{"formula": "ferroelectric LiTaO3", "sg": "R3c", "xc": "r2SCAN", "percent expansion of the a axis for 1% volume expansion": 0.38, "percent change in lattice parameter c per 1% change in volume": 0.23}
{"formula": "NiV2O6", "sg": "C2/c", "xc": "r²SCAN+U", "percent expansion of the a axis for 1% volume expansion": 0.26, "relative change in lattice constant b (%) for a volume expansion of 1%": 0.44, "percent change in lattice parameter c per 1% change in volume": 0.27}